First-principles data

amorphous In-Ga oxide (In:Ga = 1:1), O atom (neighbours Ga at 1.83 Å (which has 4 O), Ga at 1.86 Å (4 O), Ga at 1.96 Å (5 O)), defect-free, quenched sample 3, 1 eV broadening, energy scale calibrated to ZnO's measured peak by LAK with a full core hole on r2SCAN geometries (remark: such values missed their lab check; a learned potential made the glass) => rising-edge energy at 0.25 Mb in the O K-edge absorption spectrum 533.05 eV, O K-edge XAS intensity-weighted average energy (IWAE, 528–548 eV) 538.66 eV, energy position of peak 1 of 2 in the O K-edge X-ray absorption near-edge structure 535.6 eV, position of the 2nd of 2 oxygen K-edge absorption peaks 543.2 eV
amorphous InGaZnO₄ (a-InGaZnO₄), O atom (neighbours Zn at 2.00 Å (which has 4 O), In at 2.15 Å (6 O), In at 2.16 Å (6 O), In at 2.20 Å (6 O)), defect-free, quenched sample 2, 1 eV broadening, energy scale calibrated to ZnO's measured peak by r2SCAN with half a core hole (remark: such values missed their lab check; a learned potential made the glass) => rising-edge energy at 0.25 Mb in the O K-edge absorption spectrum 531.76 eV, O K-edge XAS intensity-weighted average energy (IWAE, 528–548 eV) 538.70 eV, energy position of peak 1 of 4 in the O K-edge X-ray absorption near-edge structure 533.8 eV, position of the 2nd of 4 oxygen K-edge absorption peaks 535.4 eV, energy position of peak 3 of 4 in the O K-edge absorption spectrum 537.6 eV, O K-edge XAS peak position (4th of 4 peaks) 540.1 eV
amorphous In-Ga-Zn oxide (In:Ga:Zn = 5:1:6), O atom (neighbours Ga at 1.89 Å (which has 4 O), Zn at 2.04 Å (4 O), In at 2.13 Å (6 O), In at 2.44 Å (6 O)), defect-free, quenched sample 1, 1 eV broadening, energy scale calibrated to ZnO's measured peak by r2SCAN with a full core hole (remark: such values missed their lab check; a learned potential made the glass) => rising-edge energy at 0.25 Mb in the O K-edge absorption spectrum 532.16 eV, O K-edge XAS intensity-weighted average energy (IWAE, 528–548 eV) 538.41 eV, energy position of peak 1 of 3 in the O K-edge X-ray absorption near-edge structure 534.2 eV, position of the 2nd of 3 oxygen K-edge absorption peaks 537.2 eV, energy position of peak 3 of 3 in the O K-edge absorption spectrum 543.6 eV
non-crystalline In–Ga–Zn oxide with [In]:[Ga]:[Zn] = 10:1:1, O atom (neighbours In at 2.16 Å (which has 5 O), In at 2.18 Å (5 O), In at 2.29 Å (6 O), In at 2.32 Å (7 O)), defect-free, quenched sample 2, 1 eV broadening, energy scale calibrated to ZnO's measured peak by r2SCAN with half a core hole (remark: such values missed their lab check; a learned potential made the glass) => rising-edge energy at 0.25 Mb in the O K-edge absorption spectrum 531.50 eV, O K-edge XAS intensity-weighted average energy (IWAE, 528–548 eV) 537.89 eV, energy position of peak 1 of 2 in the O K-edge X-ray absorption near-edge structure 533.6 eV, position of the 2nd of 2 oxygen K-edge absorption peaks 537.6 eV
non-crystalline In–Ga–Zn oxide with [In]:[Ga]:[Zn] = 2:1:2, O atom (neighbours Zn at 1.91 Å (which has 4 O), In at 2.14 Å (5 O), In at 2.21 Å (6 O), Zn at 2.24 Å (5 O)), defect-free, quenched sample 2, 1 eV broadening, energy scale calibrated to ZnO's measured peak by r2SCAN with a full core hole (remark: such values missed their lab check; a learned potential made the glass) => rising-edge energy at 0.25 Mb in the O K-edge absorption spectrum 531.59 eV, O K-edge XAS intensity-weighted average energy (IWAE, 528–548 eV) 538.36 eV, energy position of peak 1 of 3 in the O K-edge X-ray absorption near-edge structure 534.1 eV, position of the 2nd of 3 oxygen K-edge absorption peaks 536.4 eV, energy position of peak 3 of 3 in the O K-edge absorption spectrum 539.6 eV
non-crystalline In–Ga–Zn oxide with [In]:[Ga]:[Zn] = 5:1:3, O atom (neighbours In at 2.12 Å (which has 6 O), In at 2.15 Å (5 O), In at 2.27 Å (6 O), In at 2.29 Å (6 O)), defect-free, quenched sample 4, 1 eV broadening, energy scale calibrated to ZnO's measured peak by r2SCAN with a full core hole (remark: such values missed their lab check; a learned potential made the glass) => rising-edge energy at 0.25 Mb in the O K-edge absorption spectrum 531.24 eV, O K-edge XAS intensity-weighted average energy (IWAE, 528–548 eV) 538.50 eV, energy position of peak 1 of 2 in the O K-edge X-ray absorption near-edge structure 533.3 eV, position of the 2nd of 2 oxygen K-edge absorption peaks 538.3 eV
amorphous In-Ga-Zn oxide (In:Ga:Zn = 3:1:1), O atom (of a hydroxyl; neighbours In at 2.28 Å (which has 6 O), In at 2.30 Å (6 O), In at 2.31 Å (6 O); H at 0.977 Å; 0.98 Å from the defect) at interstitial H (charge +1; as a hydroxyl; nearest metals In at 2.6 Å, Zn at 2.7 Å, In at 2.7 Å, Ga at 2.7 Å and In at 2.8 Å), 1 eV broadening, energy scale calibrated to ZnO's measured peak by r2SCAN with a full core hole (remark: such values missed their lab check; a learned potential made the glass) => rising-edge energy at 0.25 Mb in the O K-edge absorption spectrum 533.44 eV, O K-edge XAS intensity-weighted average energy (IWAE, 528–548 eV) 539.07 eV, energy position of peak 1 of 2 in the O K-edge X-ray absorption near-edge structure 535.3 eV, position of the 2nd of 2 oxygen K-edge absorption peaks 538.8 eV
amorphous In-Ga-Zn oxide (In:Ga:Zn = 1:1:2), O atom (neighbours Zn at 1.98 Å (which has 3 O), In at 2.08 Å (6 O), In at 2.16 Å (6 O); 3.37 Å from the defect) at an O vacancy (charge 0; the missing O was bonded to 1 In and 2 Zn; nearest metals In at 1.8 Å, Zn at 1.8 Å, Zn at 2.2 Å, Zn at 2.8 Å and In at 3.4 Å), 1 eV broadening, energy scale calibrated to ZnO's measured peak by r2SCAN with a full core hole (remark: such values missed their lab check; a learned potential made the glass) => rising-edge energy at 0.25 Mb in the O K-edge absorption spectrum 530.80 eV, O K-edge XAS intensity-weighted average energy (IWAE, 528–548 eV) 538.20 eV, energy position of peak 1 of 3 in the O K-edge X-ray absorption near-edge structure 532.9 eV, position of the 2nd of 3 oxygen K-edge absorption peaks 537.0 eV, energy position of peak 3 of 3 in the O K-edge absorption spectrum 539.7 eV